Computed values

A surface Ir atom (bonded to H and 9 Ir, and to Si of the adsorbate; 0.1 Å above the adsorbate-free surface's top heavy atom; one of 3 alike) beside reacted SiH3(NiPr2) (split into C6H14NSi (on Ir) and 3 × H (on Ir)) on adsorbate-free Ir (111) facet (coverage 0.98 per nm²) was studied in r2SCAN on r2SCAN+rVV10 geometries (remark: other products may be lower), where its initial-state Bader charge of Ir (no core hole) equals -0.47 e, its Q_Bader of Ir (final state, incl. core-hole charge) equals -0.56 e and its max–min spread in initial-state Ir 4f7/2 chemical shifts among like atoms equals 0.20 eV.
Within r2SCAN+rVV10, one Ir atom on free-standing monolayer 1T-ZrS2 with two S vacancies, one in each face and as close as they can be (where it lands) is found to have an electrons lost by Ir according to Bader charge analysis of -1.12 e and a shortest Ir-Zr distance of 2.52 Å.
Ir single atom on free-standing 1H-phase MoS2 monolayer with one Nb dopant occupying one Mo site (where it lands) was studied in r2SCAN+rVV10, where its electrons lost by Ir according to Bader charge analysis equals 0.27 e, its Hirshfeld magnetic moment of Ir equals 1.18 μ_B, its total magnetic moment equals 2 μ_B, its shortest Ir-S distance equals 2.26 Å and its shortest Ir-Nb distance equals 2.72 Å.
one iridium atom on an unsupported, defect-free monolayer of 1T-HfS2 (where it lands) was studied in r2SCAN+rVV10, where its electrons lost by Ir according to Bader charge analysis equals -0.12 e, its Hirshfeld magnetic moment of Ir equals 0.56 μ_B, its total magnetic moment equals 1 μ_B, its shortest Ir-S distance equals 2.27 Å and its shortest Ir-Hf distance equals 2.79 Å.